Calculated properties

The (110) surface of zinc-blende AlAs (space group F-43m) (16.2 Å film) was studied in HSE06@PBE, where its calculated band gap E_g equals 1.68 eV. In experiments on bulk AlAs (F-43m), the band gap is 2.15 eV (300 K). Ni substituting for Si in Ta2Si (space group I4/mcm) (1 in 8) was studied in SevenNet-0 (machine-learned potential), where its ΔE_sub equals 0.98 eV. Rb7CsO4 (space group R3m, no. 160) was studied in DFT (PBEsol), where its conduction-band effective mass equals 0.34 m_0. Within DFT (PBE), Al2Ga2GeO8 (space group Cm, no. 8) is found to have a cell length a of 12.16 Å, a b lattice parameter of 2.995 Å and a lattice constant c of 9.389 Å.